Computed values

Compound; Symmetry; Case; Method; Remark; Result
Ta3Co5; Cmmm; at 8 GPa; DFT (r2SCAN); -; density of states N(E) averaged over approximately E_F ± 0.2 eV 0.831 states/eV per atom
V5W3Pd4; I4mm; I4mm ordered phase, 67% dissimilar pairs; TASK; -; density of states N(E) averaged over approximately E_F ± 0.4 eV 0.709 states/eV per atom
TaNb2Si2; P4/mbm; (110) plane strained biaxially by -0.8%; DFT (r2SCAN); -; cell volume per atom 15.6 Å^3/atom
AuO2F; C2221; -; DFT (LDA); doubtful: it relaxed to a cell whose proportions differ from the given one's by over 8%; cell volume per atom 12.7 Å^3/atom
CrSn2O6; P42/mnm; -0.8% uniaxial strain along [110]; DFT (LDA); -; "density of states N(E) averaged over approximately E_F ± 0.4 eV 0.255 states/eV per atom; degree of spin polarisation around E_F 99.61 %; largest atomic spin magnetic moment 1.934 μB"
Ti2WMoCo8; P3m1; -; DFT (r2SCAN); doubtful; cell volume per atom 12.3 Å^3/atom
PdCu4Ag2In2; C2/m; -; hybrid DFT (HSE06); doubtful: it relaxed to a cell whose proportions differ from the given one's by over 8%; cell volume per atom 15.7 Å^3/atom
K2HgSiTe4; I-42m; uniaxial strain ∥ [001]: +0.75%; MVS; -; average electron effective mass 0.38 mₑ
chromium disulfide (CrS2); I-42d; -; rev-vdW-DF2; -; cell volume per atom 21.3 Å^3/atom
NbWCu2Rh2; Imm2; -; DFT (r2SCAN); -; cell volume per atom 14.1 Å^3/atom
Zr3GeO8; I-42m; at 4.5 GPa; DFT-PBEsol; -; calculated band gap 4.07 eV
NaSbTe2; Fdd2; -; Hartree-Fock; doubtful: it includes the strain energy of another functional's geometry; energy relative to the ordered C2/c structure 31.54 meV atom⁻¹
WPO4F; C2/c; -; r²SCAN-L; doubtful: it includes the strain energy of another functional's geometry; heat of formation -2.01 eV/atom
In3Ga5Se5S3; P3m1; (0001) plane strained biaxially by +0.75%; rev-vdW-DF2; -; "harmonic mean of the directional hole effective masses 0.187 mₑ; energy relative to the unstrained structure 0.751 meV atom⁻¹; direction-averaged in-plane stress σ_ip (positive for tension) 0.713 GPa"
Bi2FeAlO6; P4/mmm; -; PBEsol+DMFT; -; "max. long-lived d moment (PM state) 4.629 μB; largest instantaneous d-electron local moment 4.662 μB"
C10H10O2S2; C2/c; (010) plane strained biaxially by +1.5%; HSE06+D3; -; "calculated minimum vertical band gap 4.772 eV; energy relative to the unstrained structure 0.091 meV atom⁻¹; direction-averaged in-plane stress σ_ip (positive for tension) 0.312 GPa"